Computed values

We ran r²SCAN+rVV10 and r²SCAN on MgCdTe2 (Cm) (remark: signs depend on the cell's orientation) and found that its piezoelectric strain coefficient (d11) is -3.3 pC/N, its piezoelectric strain coefficient (d12) is 1.6 pC/N, its piezoelectric strain coefficient (d13) is 1.7 pC/N, its piezoelectric strain coefficient (d15) is -3.0 pC/N, its piezoelectric strain coefficient (d24) is 5.6 pC/N and its piezoelectric strain coefficient (d26) is 2.9 pC/N.

When SrPbSiO4 (P212121, No. 19) is calculated with r²SCAN (remark: signs depend on the cell's orientation), the piezoelectric strain coefficient (d14) is 4.8 pC/N, the piezoelectric strain coefficient (d25) is 0.6 pC/N and the piezoelectric strain coefficient (d36) is 7.9 pC/N.

We ran r²SCAN on Cu2ZnSiTe2S2 (C2) (remark: signs depend on the cell's orientation) and found that its piezoelectric strain coefficient (d14) is 1.3 pC/N, its piezoelectric strain coefficient (d16) is 0.3 pC/N, its piezoelectric strain coefficient (d21) is 0.5 pC/N, its piezoelectric strain coefficient (d22) is 0.4 pC/N, its piezoelectric strain coefficient (d23) is -0.1 pC/N and its piezoelectric strain coefficient (d25) is 1.5 pC/N.

When InSnVF6 (P1, No. 1) is calculated with r²SCAN+U+rVV10 and HSE06 (remark: signs depend on the cell's orientation), the piezoelectric strain coefficient (d31) is 6.1 pC/N, the piezoelectric strain coefficient (d32) is -4.6 pC/N, the piezoelectric strain coefficient (d33) is -2.4 pC/N, the piezoelectric strain coefficient (d34) is -0.9 pC/N, the piezoelectric strain coefficient (d35) is 16.9 pC/N and the piezoelectric strain coefficient (d36) is 3.1 pC/N.